At the r²SCAN+rVV10 level, an unsupported 8-cation-layer HfO₂ (112) slab cleaved from the tetragonal P42/nmc phase (indexed with a = 3.6 Å, b = 3.6 Å, c = 5.2 Å, 1 × (3 O → 2 N) per face per 36 Å² cell) (remark: not checked against measurements; it may have no barrier to the lower form; only metastable) shows a surface stress component parallel to the 5.04 Å lattice vector (positive = tensile) of -4.28 N/m, a diagonal component of the surface stress tensor perpendicular to the 5.04 Å lattice vector (tension taken as positive) of 5.25 N/m and a magnitude of the surface shear stress along the 5.04 Å cell edge of 0.27 N/m.